crystal; system; theory; remark; result
the aqueous cleavage of the Si-N bond of Si(OH)3-NHSiH3 (a cluster model of silicon nitride) by HF with H3O⁺; 3 further explicit waters, etchant at 1 mol/L, its parts already together, associative path; DLPNO-CCSD(T)/CBS//B3LYP-D4 plus ωB97M-V/SMD solvation; "this method missed its lab check; ωB97M-V's Si-N barriers are far below those from measured etch rates"; "ΔG‡(25 °C, largest rise from reactants or any earlier minimum) 32.3 kJ mol⁻¹; log10 of the Eyring rate constant per bond (s⁻¹) at 25 °C and 1 M preassociated etchant 7.1"
gas-phase dissociative ionization e⁻ + GeEt3 → GeEt2 + C2H5⁺ + 2 e⁻; -; ωB97M-V//ωB97X-D3(BJ); not checked against measurements; thermochemical onset at 0 K 9.87 eV
bare tungsten(110); "reaction MoCl5 → MoCl4* + Cl* at a full inhibitor layer of diethyl sulfide (bound by Et2S → C2H5S* + C2H5*; 2.7 per nm²), less one molecule per cell,, A = 1.48 nm² per cell"; optB88-vdW//r2SCAN+rVV10; "not checked against measurements; the inhibitors move aside, over an unknown barrier"; ΔE_rxn (separated reactants → adsorbed products) -5.33 eV
bare Si(100) slab with p(2×2) dimer buckling; "surface Si atom (bonded to 3 Si, and to C of the adsorbate; 0.4 Å below the adsorbate-free surface's top heavy atom; one of 4 alike) beside intact adsorbed pyrrole, surface coverage 0.85 nm⁻²"; HSE06 ΔSCF on r2SCAN+rVV10 geometries; -; "Si 2p3/2 XPS binding energy referred to the vacuum level of the surface before adsorption and calibrated to a single measured peak 104.21 eV; Si 2p3/2 chemical shift referenced to the substrate's own Si 2p3/2 line -0.08 eV"